compound & symmetry & theory & electron band mass [m₀] \\
\hline
CaGdO(BO$_3$) & No. 62 & r²SCAN & 0.66 \\
LiVOsSi & No. 216 & r²SCAN & 0.54 \\